First-principles data

Crystal, Space group, System, Functional, Result
rhombohedral Li₂LaO₆I, R-3, at a pressure of 8 GPa, GGA-PBEsol, lowest optical phonon at the zone centre (negative if imaginary) 117.7 cm⁻¹; mean electronic relative permittivity 3.821; long-wavelength refractive index (mean over directions) 1.955; birefringence (extraordinary less ordinary index) 0.071
tetragonal MgCu₂SnS₄, P-42m, -, GGA-PBEsol, lowest optical phonon at the zone centre (negative if imaginary) 63.94 cm⁻¹; mean lattice thermal conductivity at 300 K 7.599 W/(m K); lattice thermal conductivity across the c axis at 300 K 8.079 W/(m K); lattice thermal conductivity along the c axis at 300 K 6.637 W/(m K); mean lattice thermal conductivity at 300 K with a single isotope of each element 7.720 W/(m K)